DFT results

lonsdaleite-type Sn, (101̄0) slab, slab thickness 4.0 Å, H-passivated / PBE / IP 4.90 eV
NaC (I4₁/acd, no. 142), (110) slab, slab thickness = 11.8 Å / PBEsol / IP 4.93 eV
AlInPAs (P3m1, no. 156), (112̄0) slab, slab thickness = 6.1 Å / PBE+D3 / IP 5.43 eV
MoSeTe (R3m), sheet, 2 layers / optB86b-vdW (remark: doubtful) / IP 5.63 eV
wurtzite MgSe (P63mc), (11-20) surface, 6.3 Å film / PBEsol / IP 6.14 eV
AlN, (001) film, thickness ~10 Å, In replacing the outermost Al atoms / PBE0@PBE / IP 3.06 eV
ordered Mg₀.₅Zn₀.₅Te (P3m1, no. 156), (112̄0) slab, slab thickness = 6.6 Å / PBEsol / IP 5.61 eV
Mo₂NbTaO₁₁ (R3m, no. 160), sheet, 1L / HSE06@PBE (remark: doubtful) / IP 9.90 eV